Calculated properties

Calculations on the aqueous H2O2/F⁻ oxidation of the Si-C bond in Si(OH)F2-CH3 (a SiCOH low-k cluster model) (stepwise oxidation mechanism, with 3 additional explicit waters, etchant as a preformed complex at 1 M) with PBE0-D3(BJ)/SMD//B3LYP-D4 (remark: this method missed its lab check; the change with temperature is unreliable) yield a lg(k/s⁻¹) per bond from Eyring theory at 80 °C and c(preassociated etchant) = 1 mol/L of -5.2. With HSE06, we obtain for the C_O–Ba_Hf pair in m-HfO2 (charge +1, spin 1/2, on the O site with 3 Hf at a mean 2.08 Å, about C1 symmetry, nucleus: Hf with 7 O at 2.01 to 2.25 Å, 3.15 Å from the atom with the most spin) (remark: this charge is never the stable one; the isotropic part lacks core polarization) a hafnium-177 hyperfine interaction tensor eigenvalue closest to zero of 30.9 MHz, a principal component of A(¹⁷⁷Hf) with the second-largest magnitude of 31.4 MHz and a largest-magnitude principal value of the ¹⁷⁷Hf hyperfine tensor of 37.7 MHz. Calculations on Ti on Ga's site in zinc-blende GaP (F-43m) (net spin 1 μB at charge 0 and 2 μB at charge -1) with r2SCAN (remark: such energies were too low in their lab check) yield a vertical PL energy, conduction band electron captured by the defect at q = 0 of 0.50 eV, a vertical absorption energy for exciting an electron from the defect at charge -1 to the conduction band of 0.66 eV, a vertical optical emission energy, defect to valence band, charge -1 before capture of 1.19 eV and a vertical photoionisation energy for hole release from charge state 0 of 1.35 eV. Calculations on the reaction Ca-O + NH3 → Ca-NH2 + H-O of one molecule with one Ca-O bond in amorphous CaMgSi2O6 (at one 2.31 Å bond picked for a low transition state and for a low product, with the attacked Ca bonded to 6 O, and the leaving O to 1 Si and 2 Ca at angles of 108° and 132° to the bond) with r2SCAN+rVV10 (remark: this method missed its lab check on reaction energies; a learned potential made the glass; other bonds change too; the search is unsure in glasses with a metal; the attacked bond doesn't fully break) yield a product-state energy with the free molecule plus empty glass as the zero of energy (negative = more stable) of 0.41 eV. Calculations on the Re_Pb defect in orthorhombic PbZrO3 (4h site with 8 bonds to O averaging 2.73 Å, at the point in the growth window where the defect forms most readily, element-referenced μ(Re) = 0 eV and μ(Pb) = -0.02 eV) with r2SCAN with HSE06 band edges (remark: not checked against measurements) yield an E_form at the VBM (q = +4) of -5.18 eV, an E_form at the VBM (q = +3) of -3.52 eV, an E_form at the VBM (q = +2) of -1.56 eV, an E_form at the VBM (q = +1) of 1.34 eV, an E_form at the VBM (q = 0) of 3.40 eV and an E_form at the VBM (q = -1) of 6.37 eV. With CCSD(T)//ωB97X-D3(BJ), we obtain for the gas-phase dissociative ionization e⁻ + AsMe2(SiMe3) → AsMe2 + SiMe3⁺ + 2 e⁻ (remark: not checked against measurements) a thermochemical threshold at 0 K of 9.11 eV. With HSE06 on r2SCAN geometries, we obtain for an In atom (bonded to 6 O; 2.84 Å from the defect) at an O vacancy (charge +2; the missing O was bonded to 1 In and 3 Ga; nearest metals Ga at 1.8 Å, Ga at 2.3 Å, In at 2.8 Å, Ga at 3.2 Å and Ga at 3.5 Å) in a-In-Ga-O (cation ratio In:Ga = 1:2) (remark: such values missed their lab check, which had only other elements; a learned potential made the glass) a C_Q (e²qQ/h) of ¹¹⁵In of 330 MHz. Calculations on Sr on Ga's site in beta-Ga2O3 (C2/m) (on the Ga site with 6 O neighbours at a mean 2.00 Å, net spin 1 μB at charge 0 and 0 μB at charge -1) with HSE06 + one-dimensional multiphonon theory (remark: the same atoms are lower as another defect; the carrier changes its orbital on the way; such values missed their lab check badly, and real capture can be far faster) yield an electron capture cross section by direct multiphonon emission at 300 K for the defect in charge state 0 of 1.9e-22 cm², an electron capture cross section by direct multiphonon emission at 150 K for the defect in charge state 0 of 5.2e-24 cm², an electron capture cross section by direct multiphonon emission at 450 K for the defect in charge state 0 of 2.9e-21 cm², a direct multiphonon electron capture coefficient at 300 K for the defect in charge state 0 of 4.2e-15 cm³/s and an Ea of the electron capture cross section around 300 K, defect initially in charge state 0 of 0.17 eV. Calculations on an In atom (bonded to 6 O; 3.42 Å from the defect) at an O vacancy with one H 2.2 Å away (charge -1; as H on metal; the missing O was bonded to 2 Ga and 1 Zn; the metals nearest to the vacant site are Ga at 1.6 Å, Ga at 1.6 Å, Zn at 2.1 Å, Ga at 3.2 Å and Zn at 3.4 Å) in amorphous InGaZnO4 (cooled at 3 K/ps) with HSE06 on r2SCAN geometries (remark: such values missed their lab check, which had only other elements; a learned potential made the glass; metals trap two of the electrons, and in HSE06 such forms are almost never as stable as charge +1) yield a C_Q (e²qQ/h) of ¹¹⁵In of -112 MHz. Calculations on an O atom (bonded to 1 In and 2 Ga at 1.82 to 2.14 Å) in a-In–Ga–Zn–O with cation ratio In:Ga:Zn = 1:4:1 (quenched sample no. 3, free of defects) with LAK on r2SCAN geometries (remark: such values missed their lab check; a learned potential made the glass) yield an oxygen-17 quadrupolar coupling C_Q of 5.07 MHz. With transition-state theory on RPBE//r2SCAN+rVV10, we obtain for the reaction O-SiHMe2* + H2O → O-SiMe2(OH)* + H2 (co-reactant's ligand exchange; following O-H* + SiH2Me2 → O-SiHMe2* + H2; the grafted Si is bonded to one O of the surface) on α-cristobalite SiO2(101) with a single-silanol density of 4.9 nm⁻² (periodic cell with a 1.63 nm² cross section) (remark: r2SCAN+rVV10 missed its lab check on barriers) a log10 of the rate constant (s⁻¹) for reaction from the adsorbed state at 300 °C of -3.3. With optB88-vdW//rev-vdW-DF2, we obtain for C2H5 on Ir(100) (remark: the same calculation in rev-vdW-DF2 missed its lab check) a formation energy with CH4(g) and H2(g) as reference states of 0.61 eV.